Simulation summary

Crystal & Theory & Remark & Migration barrier of the interstitial O (along [1-10]) [eV] & Migration barrier of the interstitial O (along [11-2]) [eV] \\
\hline
diffusive transport of oxygen along the Σ3[1-10](111) symmetric tilt GB in tantalum (bcc) & r2SCAN meta-GGA & this method missed its lab check & 1.96 & 1.96 \\